Simulation summary

formula & case & theory & remark & result \\
\hline
bare Ru(0001) surface & reaction [C2H5O]* + Hf(NMe2)4 → NMe2* + [C2H5O]Hf(NMe2)3 (Hf(NMe2)4 = tetrakis(dimethylamido)hafnium) at a full inhibitor layer of ethanol (bound by EtOH → C2H5O* + ½ H2; 5.7 per nm²), in-plane cell area 1.57 nm² & r2SCAN+rVV10 & not checked against measurements; the separated products may be too high & reaction energy (from the separated reactants to the separated products) 1.16 eV \\
CH3NHCH2* → CH3NHCH* + H* on Mo(110) & - & rev-vdW-DF2 & not checked against measurements & reaction energy (each species adsorbed separately) -0.38 eV \\